Simulation summary

According to DD-r2SCAN, a Ge atom occupying a Ga lattice site paired with a Ga monovacancy in beta-gallium oxide (ground-state configuration in each charge state) (remark: not checked against measurements) has a charge-state -2 relaxation volume, Fermi level pinned to the valence band edge of -0.2 Å³, a ΔV_rel (q = -2, E_F = E_C) of -14.6 Å³, a biaxial strain coefficient of the formation energy ((001) plane, tensile strain positive) in charge state -2, Fermi energy at the valence-band maximum of 96 meV/% and a linear coefficient of E_f(ε) for uniaxial stress in the [100] direction, ε > 0 in tension, charge state -2, ε_F at the VBM of -94 meV/%.
At the transition-state theory on ωB97M(2)//PBE0-D3(BJ) level, the gas-phase reaction SeF2 + NH3 → SeF(NH2) + HF (remark: not checked against measurements; the barrier from the reactants' complex may be much higher) shows a common logarithm of the pseudo-unimolecular rate constant in s⁻¹ at 200 °C with the co-reactant at 100 Pa of -8.9, a common logarithm of the pseudo-unimolecular rate constant in s⁻¹ at 300 °C with the co-reactant at 100 Pa of -6.9 and a common logarithm of the pseudo-unimolecular rate constant in s⁻¹ at 400 °C with the co-reactant at 100 Pa of -5.5.
According to RPBE//rev-vdW-DF2, the loss of one H atom from adsorbed CH3N(C)CH2 to the Rh(111) surface, leaving CH3N(C)CH* and H* (remark: not checked against measurements) has a Δ_rE for separately adsorbed species of 0.06 eV.
At the RPBE level, nickel monoboride in Cmcm, orthorhombic (remark: not checked against measurements) shows a square of the intraband plasma energy along the a axis of 15.9 eV², a b-axis Drude plasma energy squared of 23.3 eV² and a squared Drude plasma frequency (ħω_p)² along c of 27.6 eV².
At the r²SCAN level, W at the coincidence interface of Mo(110) with TiN(001) (substituting for Mo 3.2 Å from the interface plane, one solute atom per 0.84 nm², matched at 12:10 surface cells, rotated by 26.2°, TiN strained by -1.9% and -4.1%) (remark: not checked against measurements; an idealized interface, with no sites tried inside the TiN) shows a dopant or impurity segregation energy, bulk Mo substitutional site as zero (negative if trapped) of 0.06 eV.
According to transition-state theory on optB88-vdW//r2SCAN+rVV10, the reaction C5H9O* → C4H9* + CO* at a full inhibitor layer of pivalic acid (bound by tBuCOOH → C5H9O* + O* + ½ H2; 2.6 per nm²) on bare molybdenum(110) (simulation cell cross-section 1.54 nm²) (remark: r2SCAN+rVV10 missed its lab check on layers' densities and losses; the products may lie far above their lowest places) has a log10 k_r (reverse reaction, k_r in s⁻¹) at 250 °C of 12.8.
According to PBE0-D3(BJ), the gas-phase reaction CH3CH(CH3)NHCCH → CH3CHCH2 + CHCNH2 (remark: the same calculation in ωB97M-V missed its lab check on main-group barriers) has an activation enthalpy at 298 K (one step) of 270.9 kJ mol⁻¹ and a ΔS‡(298 K, 1 bar), single step of 21 J/(mol K).
According to TASK, the hydrogen interstitial (H_i) in the vicinity of the monolayer MoS2/a-HfO2 interface (site in a-HfO2 at 5.9 Å from interface no. 2, bound to 1 O in the +1 state and to 2 Hf in the -1 state) (remark: one site in one model; one charge is only metastable; not converged with the cell's size; the same calculation in HSE06 missed its lab check) has an ε(+1/-1) − E_VBM (monolayer MoS2) of 3.08 eV.